DFT results

| Compound | Symmetry | Method | Result |
|---|---|---|---|
| brannerite-type zinc metavanadate | - | r²SCAN+rVV10 | total magnetic moment per atom 0.00 μB/atom |
| hexagonal ScRuGe | #189 | r²SCAN | density ρ 7.52 g cm⁻³; E_compound − E_competing phases -119 meV per atom; density of states at the Fermi level 0.28 per eV per atom |
| Ca3Ti2Ta2N8 | C2/m | r²SCAN | E_f -1.50 eV atom⁻¹ |
| hexagonal BaPdZn (0001) | #194 | r²SCAN | electron work function 1.94 eV |
| tetragonal BeGa2Se4 | #82 | r²SCAN | atomic volume 22.4 Å3/atom |
| monoclinic HfNF (100) | #14 | r²SCAN | ionization potential (IP) 7.89 eV |
| rhombohedral calcium selenite (CaSeO3) | #148 | r²SCAN+rVV10 | E_f -1.98 eV atom⁻¹ |
| orthorhombic cesium copper tribromide (CsCuBr3) | #20 | r²SCAN+rVV10 | density ρ 4.88 g cm⁻³ |
| SrLaAl6 | P-6m2 | r²SCAN | computed energy gap 0.00 eV |
| NV⁻ center in diamond under (−0.5, −0.5, 0)% strain | - | r²SCAN with broken-symmetry determinants | energy of the singlet state above the triplet 0.29 eV |
| In2O3: In2O3 with 1 Ga, 1 O and 1 H added, and 1 In removed, in charge state +1, structure c2fe80 | - | PBEsol | total energy change from the initial state -0.15 eV |
| ScPtZn | Pnma | r²SCAN | atomic volume 17.2 Å3/atom |